Ba2MgMoO6 [Fm-3m], (100) surface, ending in half a plane of Ba over O / r²SCAN / surface energy 1.15 J/m²
Sr2MgN2 [Ibam], (101) surface plane, top layer Sr, then N / r²SCAN / surface energy 0.94 J/m²
alpha-PbO2-type germanium oxide [Pbcn], (010) surface plane, top layer 2 O, then Ge / r²SCAN / surface energy 1.57 J/m²
TbMn6Sn6 [P6/mmm], (10-11) surface, ending in 2 Sn over 3 Mn / r²SCAN / surface energy 0.90 J/m²
Co4Si [I4/m], (110) surface plane, top layer a half layer of Si, then Co / r²SCAN / surface energy 2.26 J/m²
CaFe2Si2 [I4/mmm], (001) surface plane, top layer a half layer of Ca, then Si / r²SCAN / surface energy 1.45 J/m²
YTe2 [P4/nmm], (111) surface plane, top layer Y, then Te / r²SCAN+rVV10 / surface energy 0.45 J/m²
NiScON [P4/mmm], (110) surface plane, top layer NiScON, then NiScON / r²SCAN / surface energy 1.16 J/m²
olivine-type magnesium thioaluminate, (010) surface plane, top layer a half layer of AlS2, then MgAlS2 / r²SCAN / surface energy 0.72 J/m²
bonshtedtite (sodium iron carbonate phosphate), (010) surface plane, top layer a half layer of Na, then O / r²SCAN+U / surface energy 0.53 J/m²
nickel bismuthide [Cmcm], (010) surface plane, top layer Bi, then Ni / r²SCAN / surface energy 0.40 J/m²
Mg2AsN3 [Cmc2_1], (100) surface plane, top layer Mg, then N / r²SCAN / surface energy 1.49 J/m²
HfNbGaC [P-3m1], (10-10) surface plane, top layer Ga (out of HfNbGa), then HfNb (out of HfNbGa) and 2 C / r²SCAN / surface energy 1.99 J/m²
SrCu2SiS4 [I-42m], (001) surface plane, top layer a half layer of Cu, then 2 S / r²SCAN / surface energy 0.34 J/m²
Ag2NiCr3Se8 [R-3m], (10-11) surface plane, top layer a half layer of Cr, then Ag / r²SCAN / surface energy 0.68 J/m²
orthorhombic palladium monogermanide, (101) surface plane, top layer Ge, then Ge and 2 Pd / r²SCAN / surface energy 1.20 J/m²